Calculated properties

| Compound | System | Functional | Remark | Result |
|---|---|---|---|---|
| 7L-MoS$_2$ in the AbA/BcB/CaC/AbA/BcB/CaC/AbA stacking configuration | sites lettered from the bottom, anions in capitals | rev-vdW-DF2 with spin-orbit coupling | not checked against measurements | share of the valence band maximum on layer 6 from the bottom 46 %; share of the valence band maximum on layer 7 from the bottom 18 %; conduction band minimum relative to the vacuum above (at 0.56 of the way from Γ to K) -4.880 eV; share of the conduction band minimum on layer 1 from the bottom 30 %; share of the conduction band minimum on layer 2 from the bottom 39 %; share of the conduction band minimum on layer 3 from the bottom 22 % |
| 8-layer stack of BN in Ab Bc Ca Ab Bc Ca Ab Bc stacking | sites lettered from the bottom, anions in capitals | r2SCAN+rVV10 | not checked against measurements | share of the valence band maximum on layer 6 from the bottom 0.00 %; share of the valence band maximum on layer 7 from the bottom 0.00 %; share of the valence band maximum on layer 8 from the bottom 0.00 %; conduction band minimum relative to the vacuum above (at M) -1.074 eV; share of the conduction band minimum on layer 1 from the bottom 0.00 %; share of the conduction band minimum on layer 2 from the bottom 0.00 % |
| 6-layer stack of InSe in AbbA BccB AbbA BccB AbbA BccB stacking | sites lettered from the bottom, anions in capitals | rev-vdW-DF2 with spin-orbit coupling | not checked against measurements | share of the valence band maximum on layer 6 from the bottom 8 %; conduction band minimum relative to the vacuum above (at Γ) -5.083 eV; share of the conduction band minimum on layer 1 from the bottom 14 %; share of the conduction band minimum on layer 2 from the bottom 18 %; share of the conduction band minimum on layer 3 from the bottom 18 %; share of the conduction band minimum on layer 4 from the bottom 19 % |